With GGA-PBEsol, we obtain for a (010) slab of BiCaNa$_3$Sb$_2$Sr$_2$ (space group Amm2) (13.9 Å thick layer) a mean nearest-neighbour (NN) spacing of 3.131 Å, a film thickness (nucleus to nucleus) of 12.46 Å and a minimum distance between any two atoms of 2.976 Å.
Calculations on the (010) surface plane of lithium aluminum selenide (space group Pna2_1) (16.5 Å thick film) with HSE yield a mean nearest-neighbour (NN) spacing of 2.397 Å, a film thickness (nucleus to nucleus) of 15.11 Å and a minimum distance between any two atoms of 2.239 Å.
With r²SCAN, we obtain for a (101) slab of Co$_4$CuTi$_5$ (space group P4/mmm) (11.5 Å thick layer) (remark: doubtful) a mean nearest-neighbour (NN) spacing of 2.531 Å, a film thickness (nucleus to nucleus) of 11.04 Å and a minimum distance between any two atoms of 2.411 Å.
With HSE, we obtain for a (0001) slab of YF$_3$ (yttrium fluoride) (space group P$\bar{3}$c1) (3.5 Å thick layer) a mean nearest-neighbour (NN) spacing of 2.264 Å, a film thickness (nucleus to nucleus) of 2.206 Å and a minimum distance between any two atoms of 2.216 Å.
With r²SCAN, we obtain for a (110) slab of AgScY$_2$ (space group P4/mmm) (7.4 Å thick layer) a mean nearest-neighbour (NN) spacing of 3.081 Å, a film thickness (nucleus to nucleus) of 4.855 Å and a minimum distance between any two atoms of 3.032 Å.
Calculations on a (100) slab of IO$_2$PbSb (space group Cmcm) (11.5 Å thick layer) with HSE yield a mean nearest-neighbour (NN) spacing of 2.351 Å, a film thickness (nucleus to nucleus) of 11.85 Å and a minimum distance between any two atoms of 1.953 Å.
Calculations on the (001) surface of beta-BiFeO3 (space group Pnma) (5.4 Å film) with GGA-PBEsol (remark: not the ground state) yield a mean nearest-neighbour (NN) spacing of 1.942 Å, a film thickness (nucleus to nucleus) of 4.218 Å and a minimum distance between any two atoms of 1.820 Å.
Calculations on a (101) slab of Ga$_4$HfV$_2$ (space group I4/mmm) (12.0 Å thick layer) with r²SCAN yield a mean nearest-neighbour (NN) spacing of 2.541 Å, a film thickness (nucleus to nucleus) of 10.55 Å and a minimum distance between any two atoms of 2.413 Å.
Calculations on a (0001) slab of Ag$_3$Te (space group P6$_3$/mmc) (7.1 Å thick layer) with r²SCAN yield a mean nearest-neighbour (NN) spacing of 2.863 Å, a film thickness (nucleus to nucleus) of 5.028 Å and a minimum distance between any two atoms of 2.805 Å.
With r²SCAN, we obtain for a (10$\bar{1}$1) slab of Ir$_4$Rh (space group R$\bar{3}$m) (9.3 Å thick layer) a mean nearest-neighbour (NN) spacing of 2.627 Å, a film thickness (nucleus to nucleus) of 8.527 Å and a minimum distance between any two atoms of 2.592 Å.
With r²SCAN, we obtain for a (11$\bar{2}$0) slab of Ag$_3$Mg$_4$Sn (space group R$\bar{3}$m) (9.5 Å thick layer) a mean nearest-neighbour (NN) spacing of 2.852 Å, a film thickness (nucleus to nucleus) of 7.574 Å and a minimum distance between any two atoms of 2.809 Å.
Calculations on a (110) slab of AuCu$_2$ (space group I4/mmm) (10.8 Å thick layer) with r²SCAN yield a mean nearest-neighbour (NN) spacing of 2.530 Å, a film thickness (nucleus to nucleus) of 8.763 Å and a minimum distance between any two atoms of 2.466 Å.
With GGA-PBEsol, we obtain for a (110) slab of As$_2$CrMo (space group Pmc2$_1$) (11.6 Å thick layer) a mean nearest-neighbour (NN) spacing of 2.417 Å, a film thickness (nucleus to nucleus) of 10.71 Å and a minimum distance between any two atoms of 2.365 Å.
With GGA-PBEsol, we obtain for a (10$\bar{1}$0) slab of F$_6$GeK$_2$Mn (space group R$\bar{3}$) (3.5 Å thick layer) a mean nearest-neighbour (NN) spacing of 2.029 Å, a film thickness (nucleus to nucleus) of 4.586 Å and a minimum distance between any two atoms of 1.861 Å.
Calculations on the (100) surface of ScBiO3 (space group P21/c) (13.0 Å film) with HSE yield a mean nearest-neighbour (NN) spacing of 2.058 Å, a film thickness (nucleus to nucleus) of 11.50 Å and a minimum distance between any two atoms of 1.978 Å.
With r²SCAN, we obtain for a (110) slab of CGeSi (space group I4$_1$md) (4.7 Å thick layer) a mean nearest-neighbour (NN) spacing of 1.825 Å, a film thickness (nucleus to nucleus) of 2.897 Å and a minimum distance between any two atoms of 1.779 Å.
Calculations on a (101) slab of MoRh$_4$Zr$_5$ (space group P4/mmm) (12.9 Å thick layer) with r²SCAN yield a mean nearest-neighbour (NN) spacing of 2.716 Å, a film thickness (nucleus to nucleus) of 12.12 Å and a minimum distance between any two atoms of 2.610 Å.
With GGA-PBEsol, we obtain for a (11$\bar{2}$0) slab of In$_3$Te$_2$ (space group R$\bar{3}$m) (4.3 Å thick layer) a mean nearest-neighbour (NN) spacing of 2.892 Å, a film thickness (nucleus to nucleus) of 2.680 Å and a minimum distance between any two atoms of 2.842 Å.
With HSE, we obtain for a (11$\bar{2}$0) slab of AuGaS$_2$ (space group R$\bar{3}$m) (7.2 Å thick layer) a mean nearest-neighbour (NN) spacing of 2.300 Å, a film thickness (nucleus to nucleus) of 7.143 Å and a minimum distance between any two atoms of 2.283 Å.
Calculations on a (110) slab of Cl$_6$K$_2$S (space group C2/m) (11.1 Å thick layer) with r²SCAN yield a mean nearest-neighbour (NN) spacing of 2.544 Å, a film thickness (nucleus to nucleus) of 8.342 Å and a minimum distance between any two atoms of 2.302 Å.
Calculations on a (100) slab of BiCa$_2$Pd$_2$ (space group P4/mbm) (7.8 Å thick layer) with r²SCAN yield a mean nearest-neighbour (NN) spacing of 2.868 Å, a film thickness (nucleus to nucleus) of 6.229 Å and a minimum distance between any two atoms of 2.797 Å.
Calculations on the (110) surface of Al2Se3 (space group Imm2) (18.1 Å film) with HSE yield a mean nearest-neighbour (NN) spacing of 2.341 Å, a film thickness (nucleus to nucleus) of 17.03 Å and a minimum distance between any two atoms of 2.271 Å.
With r2SCAN+D3(BJ), we obtain for a 2D form of HfSTe (space group Pm) (2-layer) a mean nearest-neighbour (NN) spacing of 2.646 Å, a separation of the outermost nuclei along the surface normal of 10.22 Å and a mean interlayer d-spacing of 6.520 Å.
With r²SCAN, we obtain for a (11$\bar{2}$0) slab of Ge$_3$NiPt$_2$Ti$_3$ (space group P3m1) (6.2 Å thick layer) a mean nearest-neighbour (NN) spacing of 2.445 Å, a film thickness (nucleus to nucleus) of 4.486 Å and a minimum distance between any two atoms of 2.347 Å.
With HSE06+D3, we obtain for a 2D form of In$_2$S$_3$ (indium sulfide) (space group Cmc2$_1$) (2-layer) a mean nearest-neighbour (NN) spacing of 2.472 Å, a separation of the outermost nuclei along the surface normal of 16.81 Å and a mean interlayer d-spacing of 9.675 Å.
With r²SCAN, we obtain for a (111) slab of BPd$_6$Zn$_2$ (space group Fm$\bar{3}$m) (18.3 Å thick layer) a mean nearest-neighbour (NN) spacing of 2.200 Å, a film thickness (nucleus to nucleus) of 16.09 Å and a minimum distance between any two atoms of 2.027 Å.
Calculations on a (100) slab of B$_2$La$_2$N$_3$Ni$_2$Y (space group I4/mmm) (7.3 Å thick layer) with r²SCAN yield a mean nearest-neighbour (NN) spacing of 1.947 Å, a film thickness (nucleus to nucleus) of 5.571 Å and a minimum distance between any two atoms of 1.376 Å.
Calculations on a (101) slab of AlFe$_5$Si$_4$ (space group P4/mmm) (10.8 Å thick layer) with GGA-PBEsol yield a mean nearest-neighbour (NN) spacing of 2.327 Å, a film thickness (nucleus to nucleus) of 10.25 Å and a minimum distance between any two atoms of 2.258 Å.
With r²SCAN, we obtain for a (010) slab of B$_4$Ti$_3$ (space group Immm) (4.8 Å thick layer) a mean nearest-neighbour (NN) spacing of 1.986 Å, a film thickness (nucleus to nucleus) of 3.256 Å and a minimum distance between any two atoms of 1.746 Å.
With r²SCAN, we obtain for a (100) slab of AsBaF (space group Cmcm) (8.9 Å thick layer) a mean nearest-neighbour (NN) spacing of 2.517 Å, a film thickness (nucleus to nucleus) of 6.741 Å and a minimum distance between any two atoms of 2.458 Å.
Calculations on a (001) slab of Co$_2$Fe$_3$Ni$_7$ (space group C2) (6.0 Å thick layer) with GGA-PBEsol yield a mean nearest-neighbour (NN) spacing of 2.433 Å, a film thickness (nucleus to nucleus) of 3.994 Å and a minimum distance between any two atoms of 2.426 Å.
Calculations on a (10$\bar{1}$0) slab of NiAs-type aluminum phosphide (space group P6$_3$/mmc) (15.5 Å thick layer) with r²SCAN yield a mean nearest-neighbour (NN) spacing of 2.485 Å, a film thickness (nucleus to nucleus) of 14.65 Å and a minimum distance between any two atoms of 2.441 Å.